Within binary-encounter-Bethe (BEB) theory on Hartree-Fock orbitals with an ωB97M-V threshold, gaseous TeMe (name: methyltellurium) (remark: not checked against measurements) is found to have an electron-impact total ionization cross section (TICS) at 70 eV of 8.38 Å², an electron-impact total ionization cross section (TICS) at 100 eV of 7.70 Å², an electron-impact total ionization cross section (TICS) at 200 eV of 5.65 Å², an electron-impact total ionization cross section (TICS) at 500 eV of 3.12 Å² and an electron-impact total ionization cross section (TICS) at 1000 eV of 1.85 Å².
the aqueous cleavage of the Si-O bond of Si(OH)3-OSi(OH)3 (a cluster model of SiO2) by HF2⁻ (1 further explicit water, etchant at 1 mol/L, associative path) was studied in PBE0-D3(BJ)/SMD//B3LYP-D4 (remark: this method missed its lab check; with so few waters the separated reactants lie too high, so the etchant seems too reactive), where its Gibbs free energy of the reactant complex relative to the separated reactants at 25 °C equals -13.9 kJ/mol, its ΔG‡(TS1) vs. separated reactants (Si–F formation, 25 °C) equals 30.4 kJ/mol, its Gibbs free energy of the intermediate (adduct) relative to the separated reactants at 25 °C equals 16.4 kJ/mol, its ΔG(TS2, Si–O cleavage + H transfer) vs. separated reactants at 25 °C equals 30.7 kJ/mol and its relative free energy of the product complex (PC) at 25 °C, with the sum of the isolated reactants set to zero equals -5.6 kJ/mol.
Within r2SCAN, an O atom (bonded to 2 In and 2 Zn at 1.99 to 2.24 Å) in low-density amorphous InGaZnO₄ (4.75 g/cm³) (pristine, quenched model 7) (remark: such values missed their lab check; a learned potential made the glass; the sign means little, as η is near 1) is found to have a ¹⁷O quadrupole coupling C_Q (eQV_zz/h) of -1.39 MHz and an asymmetry parameter of the nuclear quadrupole interaction of 0.97.
the dipolar dissociation (DD) channel e⁻ + InF(OH) → F⁻ + [In(OH)]⁺ + e⁻ (gas phase) was studied in PBE0-D3(BJ)//ωB97X-D3(BJ) (remark: not checked against measurements), where its minimum energy thermochemically required for the reaction at 0 K equals 8.57 eV.
Ti_Ga in zinc-blende GaAs (F4̄3m) (lowest formation energy configuration for each q) was studied in r2SCAN, where its elastic dipole P at charge +1, Fermi level at the valence band maximum, with Pij = P δij (positive for expansion of the host) equals 2.7 eV.
Within RPBE, migration of the Mn_Ti–Vac_Ti pair in C54 TiSi₂ (path: the lowest for long-range travel along one line) (remark: not checked against measurements) is found to have a migration energy barrier of 3.82 eV.
the second transition state in the aqueous cleavage of the B-O bond of [B(OH)2F-OSiH3]⁻ (a cluster model of borosilicate glass) by water (3 further explicit waters, in pure water, dissociative path; at this point: B-O forms) was studied in ωB97M-V/SMD//B3LYP-D4, where its IAO atomic charge at the B centre equals 0.98 e, its IAO charge on the leaving O equals -1.04 e and its Wiberg bond order of the B–O bond being formed equals 0.29.
tetragonal (P42/nmc) ZrO₂ co-doped with La on 6.25% and Si on 3.12% of the cation sites, with compensating vacancies on 1.56% of the O sites (σ = 0, single SQS configuration, Zr₂₉La₂SiO₆₃) was studied in PBEsol (remark: not checked against measurements), where its shortest edge length of the pseudo-cubic unit cell equals 5.107 Å, its intermediate pseudo-cubic cell parameter equals 5.107 Å and its largest pseudocubic lattice parameter equals 5.174 Å.
The reaction pyridine → C5H4N* + H* (by C-H scission, with the H going to the surface's N) on clean (100)-oriented TiN surface (supercell area 1.16 nm², p_gas = 10 Pa) was studied in transition-state theory on r2SCAN+rVV10 (remark: this method missed its lab check on sticking probabilities; its electronic state is in doubt; with estimated vibrations), where its log₁₀ of the Arrhenius prefactor for the surface reaction starting from the adsorbed state, in s⁻¹, at 250 °C equals 14.2 and its log10 of the first-order rate constant for reaction of the adsorbed species, in s⁻¹, at 250 °C equals 1.6.
yttrium-doped wurtzite Al₀.₇₅Sc₀.₂₅N (8.33% of cation sites) ((0001) epitaxial film, +2% biaxial strain, alloy modeled by one Al₃₂Sc₁₂Y₄N₄₈ SQS) was studied in r2SCAN+rVV10 (remark: this method missed its lab check), where its piezoelectric coupling coefficient kt^2 equals 25.6 %.
Within a collision-limit estimate on CCSD(T)//PBE0-D3(BJ), the gas-phase reaction SeCl(hmds) → SeCl + hmds (hmds: bis(trimethylsilyl)amido) (remark: not checked against measurements) is found to have a log10 of the upper-bound first-order rate constant (s⁻¹) in the high-pressure limit at 200 °C of -11.7, a log10 of the upper-bound first-order rate constant (s⁻¹) in the high-pressure limit at 300 °C of -6.3 and a log10 of the upper-bound first-order rate constant (s⁻¹) in the high-pressure limit at 400 °C of -2.5.
Within HSE06 on r2SCAN geometries, an O atom (bonded to 2 Ga and 2 Zn; 3.00 Å from the defect) at an O vacancy holding one H (charge -1; as H on metal; the missing O was bonded to 2 Ga and 2 Zn; nearest metals Ga at 1.8 Å, Ga at 2.2 Å, Zn at 2.4 Å, Zn at 2.6 Å and Zn at 2.9 Å) in amorphous indium gallium zinc oxide with an atomic ratio of In:Ga:Zn = 1:3:6 (remark: such values missed their lab check; a learned potential made the glass; metals trap two of the electrons, and in HSE06 such forms are almost never as stable as charge +1) is found to have a ¹⁷O quadrupole coupling C_Q (eQV_zz/h) of 2.99 MHz.